First-principles data

When NaCsAsH (P3m1, #156) is calculated with PBEsol, the elastic Debye temperature is 177.6 K.

We ran PBEsol on Al2GaIn2Sb5 (I-4m2, #119) and found that its elastic Debye temperature is 235.2 K.

We ran PBEsol on ZnCuIrSr (R3m, #160) and found that its elastic Debye temperature is 233.0 K.

We ran HSE06 on Hg2NiRh (P4/mmm, #123) and found that its elastic Debye temperature is 252.5 K.